Cs₂PdH₂ (I4/mmm, no. 139), neutral hydrogen vacancy (VH), 25-atom cell, from the pure elements; optPBE-vdW (remark: doubtful: it includes the strain energy of another functional's geometry); defect formation enthalpy ΔHf 1.41 eV